Computed values

With HSE06 on r2SCAN+rVV10 geometries, we obtain for the 180° domain wall on (010) in polar orthorhombic (Pca21) ZrO2 (with the tetragonal pattern reversed and the polar layers shifted by half a cell, strained across the polar axis by +1.5% along a and 0% along b) (remark: not checked against measurements) a wall energy of 261.5 mJ/m² and a barrier for the whole wall to move one step (with oxygen staying in its cation tetrahedron) of 493.7 mJ/m².
Calculations on the 180° domain wall on (110) in polar orthorhombic (Pca21) Hf0.5Zr0.5O2 (with the tetragonal pattern reversed and the polar layers in register, cations ordered in planes that alternate along c) with DFT (r2SCAN) (remark: not checked against measurements) yield a wall energy of 178.1 mJ/m², a barrier for the whole wall to move one step (with oxygen crossing the cation plane) of 51.5 mJ/m² and a change in polarization across the wall (with oxygen crossing the cation plane) of 137.3 μC/cm².
Calculations on the 180° domain wall on (100) in polar orthorhombic (Pca21) HfO2 (keeping the tetragonal pattern, polar layers in register, biaxial ε = -3% transverse to the polar axis) with LDA on r2SCAN+rVV10 geometries (remark: not checked against measurements) yield a wall energy of 319.7 mJ/m² and a barrier for the whole wall to move one step (with oxygen staying in its cation tetrahedron) of 76.8 mJ/m².
Calculations on the 180° domain wall on the (10-10) plane in wurtzite ZnO (IDB*, zigzag orientation, biaxial strain ε = +3% in the plane normal to [0001]) with r2SCAN+rVV10 (remark: not checked against measurements) yield a wall energy of 144.2 mJ/m², a barrier for the whole wall to move one step of 142.7 mJ/m², a field that removes the barrier for the whole wall to move at 0 K of 12 MV/cm and a change in polarization across the wall of 143.5 μC/cm².
With DFT-PBEsol, we obtain for the 180° domain wall on the (11-20) plane in wurtzite BN (armchair inversion domain boundary, +4% biaxial strain perpendicular to the c axis) (remark: not checked against measurements) a wall energy of 772.4 mJ/m² and a change in polarization across the wall of 401.8 μC/cm².
Calculations on the 180° domain wall on the (10-10) plane in wurtzite ZnS (IDB*, zigzag orientation, biaxial strain ε = -4% in the plane normal to [0001]) with DFT (r2SCAN) (remark: not checked against measurements) yield a wall energy of 206.8 mJ/m², a barrier for the whole wall to move one step of 338.9 mJ/m² and a change in polarization across the wall of 142.8 μC/cm².
Calculations on the 180° domain wall on the (10-10) plane in wurtzite GaN (IDB*, zigzag orientation, biaxial strain ε = +5% in the plane normal to [0001]) with r2SCAN+rVV10 (remark: not checked against measurements) yield a wall energy of 251.7 mJ/m², a barrier for the whole wall to move one step of 389.4 mJ/m², a field that removes the barrier for the whole wall to move at 0 K of 21 MV/cm and a change in polarization across the wall of 234.5 μC/cm².
Calculations on the 180° domain wall on the (11-20) plane in wurtzite AlN (armchair IDB) with DFT-PBEsol (remark: not checked against measurements) yield a wall energy of 294.1 mJ/m², a barrier for the whole wall to move one step of 278.5 mJ/m² and a change in polarization across the wall of 267.3 μC/cm².
Calculations on t-PbTi0.667Hf0.333O3, 180° domain wall, (100) wall plane (one randomly generated configuration with 180 sites) with PBEsol on r2SCAN+rVV10 geometries (remark: not checked against measurements; the walls aren't all flat) yield a wall energy of 116 mJ/m².
With HSE06 on r2SCAN+rVV10 geometries, we obtain for the 180° domain wall on (010) in polar orthorhombic (Pca21) Hf0.75Zr0.25O2 (with the tetragonal pattern kept and the polar layers shifted by half a cell, cations ordered with one Zr in each 12-atom cell) (remark: not checked against measurements; the cell's two walls differ) a wall energy of 322.7 mJ/m² and a barrier for the whole wall to move one step (with oxygen staying in its cation tetrahedron) of 44.3 mJ/m².
With HSE06 on r2SCAN+rVV10 geometries, we obtain for the 180° domain wall on (010) in polar orthorhombic (Pca21) Hf0.958Si0.042O2 (no phase flip of the tetragonal pattern, polar layers coincident across the wall, a single random decoration of 216 lattice sites) (remark: not checked against measurements; the walls aren't all flat) a wall energy of 104 mJ/m² and a mean barrier for the wall to move one step, held flat (with oxygen staying in its cation tetrahedron) of 102 mJ/m².
With DFT-PBEsol, we obtain for the 180° domain wall on the (21-30) plane in wurtzite BeO (kinked IDB*, kink spacing 2½ cells, migrating by kink motion, +2% biaxial strain perpendicular to the polar axis) (remark: not checked against measurements) a wall energy of 227.7 mJ/m², a barrier for the whole wall to move one step of 164.5 mJ/m² and a change in polarization across the wall of 235.9 μC/cm².